DFT results

At the PBEsol level, Cs₂AgGdBr₆ (Fm3̄m, #225) (remark: the magnetic order is undecided) shows a largest atom-resolved magnetic moment of 6.87 Bohr magnetons, a net magnetization of 0.00 T and an energy advantage of parallel spin alignment over the best alternative arrangement of 0.0 meV per magnetic atom.